Within PET-OMat-S (machine-learned potential), Ta5VRhNi (Pmm2) is found to have a K0 of 202 GPa.

monoclinic O₃SrTc (C2/m, No. 12) was studied in MACE-MPA-0 (machine-learned potential) (remark: without LO-TO splitting), where its highest phonon wavenumber at q = 0 (without LO–TO splitting) equals 689 cm^-1.

Within rMS-RPBEl, Br substituting for Te in Ca3NTe (R-3m) (1 in 7) is found to have an electronic density of states near the Fermi level (within about 0.4 eV) of 0.370 states/eV per atom.

A Pb-for-Al substitution in tetragonal ordered Fe₃Ga₀.₅Al₀.₅ (P4/mmm, No. 123) (on 1 of 4 sublattice sites) was studied in BLYP (remark: doubtful: it includes the strain energy of another functional's geometry), where its substitution energy E_sub equals 3.22 eV.

A neutral O vacancy (site 2 of 4) in KLuW2O8 (C2/c) (24-atom cell) was studied in r2SCAN meta-GGA, where its mean radial shift ⟨Δr⟩ of the defect's first neighbours (negative if inward) equals 0.182 Å and its maximum host-atom displacement Δr_max equals 0.323 Å.

Within DFT (PBEsol), a neutral Sr-site vacancy in tetragonal AuCu₃Sn₄Sr₂ (P-4m2, No. 115) (pure-element reservoirs, 30-atom supercell) is found to have an E_form of 3.37 eV.

A neutral Sn-site vacancy in orthorhombic MgO₄SnZn₂ (Pmm2, No. 25) (32 atoms per supercell) was studied in MGGAC (remark: doubtful), where its net spin magnetic moment per cell equals 0.444 Bohr magnetons and its max. atomic spin moment ms equals 0.093 Bohr magnetons.

Co2NiCu2 (R-3m) was studied in DFT (PBEsol), where its average volume per atom equals 10.8 Å³ per atom.